{"compound": "Co2NiSi6", "space_group": "#71", "method": "r2SCAN", "shear modulus [GPa]": 86, "Young's modulus [GPa]": 225}
{"compound": "BiAlTeO6", "space_group": "#163", "method": "r2SCAN", "shear modulus [GPa]": 78, "Young's modulus [GPa]": 200}
{"compound": "CaYMgNbO6", "space_group": "P21", "method": "r2SCAN", "shear modulus [GPa]": 86, "Young's modulus [GPa]": 218}
{"compound": "Pt2Si3", "space_group": "#187", "method": "r2SCAN", "shear modulus [GPa]": 45, "Young's modulus [GPa]": 123}
{"compound": "Zr4PdCuGe4P2S2", "space_group": "#115", "method": "r2SCAN", "shear modulus [GPa]": 84, "Young's modulus [GPa]": 209}
{"compound": "Y3BeBS7", "space_group": "#173", "method": "r2SCAN", "shear modulus [GPa]": 37, "Young's modulus [GPa]": 93}
{"compound": "Re3Ni2Ir", "space_group": "#51", "method": "r2SCAN", "shear modulus [GPa]": 140, "Young's modulus [GPa]": 370}
{"compound": "BaCuGeO", "space_group": "P4/nmm", "method": "r²SCAN+rVV10", "shear modulus [GPa]": 39, "Young's modulus [GPa]": 102}